Simulation summary

We ran DFT-HSE06 on a (10-2) slab of chondrodite (F<sub>2</sub>Mg<sub>5</sub>O<sub>8</sub>Si<sub>2</sub>) (F termination above Mg, from the bulk band edges) and found that its electron affinity χ is 0.49 eV. When Bi<sub>2</sub>Ge<sub>2</sub>S<sub>5</sub> [P-3m1, trigonal] is calculated with r2SCAN+rVV10, the monolayer electron affinity is 5.06 eV, the monolayer thickness between outermost atomic centers is 12.84 Å, the monolayer strain on release from the crystal is 0.0 %, the bulk interlayer spacing is 15.66 Å and the distance of closest approach between atoms of different layers is 3.62 Å.